Sc3SiSe2 (C2/m, monoclinic)
functional: phonons alone in r2SCAN, at 300 K
mean free path of electrons at 300 K in r2SCAN: 10.3 nm

HfTi2B6 (P6/mmm, hexagonal)
functional: phonons alone in r2SCAN, at 300 K
mean free path of electrons at 300 K in r2SCAN: 37.9 nm

ScHfOsIr (F-43m, cubic)
functional: phonons alone in r2SCAN, at 300 K
mean free path of electrons at 300 K in r2SCAN: 62.5 nm

Sc7O8 (Fm-3m, cubic)
functional: phonons alone in r2SCAN, at 300 K
mean free path of electrons at 300 K in r2SCAN: 4.4 nm